At the HSEsol level, Pb3CdTe4 in Imma (remark: doubtful: it includes the strain energy of another functional's geometry) shows an energy difference ΔE with respect to the P4/mmm ordered configuration of -8.198 meV per atom. According to MACE-MPA-0 (machine-learned potential), Zr3NbN4 in Imma has an energy difference ΔE with respect to the P4/mmm ordered configuration of -0.467 meV per atom. According to r²SCAN, CsSnI2Br in Imma (atomic ordering with C2/m symmetry) has an energy difference ΔE with respect to the P4/mmm ordered configuration of 3.608 meV per atom. According to PBE+D3(BJ), ordered Al0.5In0.5 in Fd-3m (remark: doubtful: it includes the strain energy of another functional's geometry) has an energy difference ΔE with respect to the P4/mmm ordered configuration of 12.13 meV per atom. According to LDA, ordered Sc0.5Al0.5N in Imma (remark: doubtful: it includes the strain energy of another functional's geometry) has an energy difference ΔE with respect to the P4/mmm ordered configuration of -54.39 meV per atom. At the LDA level, Mg4SSeTe2 in I4/mmm (remark: doubtful: it includes the strain energy of another functional's geometry) shows an energy difference ΔE with respect to the P4/mmm ordered configuration of -36.50 meV per atom. At the HSE06 level, ordered Sn0.75Ge0.25Se in Imma (remark: doubtful: it includes the strain energy of another functional's geometry) shows an energy difference ΔE with respect to the P4/mmm ordered configuration of -65.52 meV per atom. At the LDA level, ordered Mg0.5Hg0.5Te in R-3m (remark: doubtful: it includes the strain energy of another functional's geometry) shows an energy difference ΔE with respect to the P4/mmm ordered configuration of 63.52 meV per atom. At the PBE level, Sc2GaAlN4 in Imm2 (remark: doubtful: it includes the strain energy of another functional's geometry) shows an energy difference ΔE with respect to the P4/mmm ordered configuration of -21.97 meV per atom. At the r²SCAN level, Sn3PbSeS3 in Immm shows an energy difference ΔE with respect to the P4/mmm ordered configuration of -8.746 meV per atom. According to PBEsol, ScGaN2 in Fd-3m has an energy difference ΔE with respect to the P4/mmm ordered configuration of -53.16 meV per atom. At the PBE level, Li2SrTaNbO7 in P4/nmm (remark: doubtful: it includes the strain energy of another functional's geometry) shows an energy difference ΔE with respect to the P4/mmm ordered configuration of 0.025 meV per atom.